First-principles data

CsTlCu2I4 (I222)
functional: hybrid DFT (HSE06)
calculated VBM–CBM gap: 4.0 eV

trigonal Nb₃Fe₈Zn (P3m1)
functional: DFT (r2SCAN)
remark: not the ground state
calculated VBM–CBM gap: 0.0 eV

rhombohedral Ta₆Pt₇ (R-3m)
functional: hybrid DFT (HSE06)
calculated VBM–CBM gap: 0.0 eV

Ti8LiPdZn2 (I4/mmm)
functional: hybrid DFT (HSE06)
calculated VBM–CBM gap: 0.0 eV

triclinic C₁₄H₁₈Br₂At₂N₂ (P-1), at 3 GPa
functional: N12
calculated VBM–CBM gap: 2.0 eV

tetragonal Ti₈Co₃Cu₅ (P4mm)
functional: hybrid DFT (HSE06)
calculated VBM–CBM gap: 0.0 eV

hexagonal RbY₂TlSe₄ (P-6m2), (11-20) biaxial strain, ε = -1%
functional: DFT (r2SCAN)
calculated VBM–CBM gap: 2.0 eV

Sn8Bi2AsP3 (Pm)
functional: hybrid DFT (HSE06)
calculated VBM–CBM gap: 0.0 eV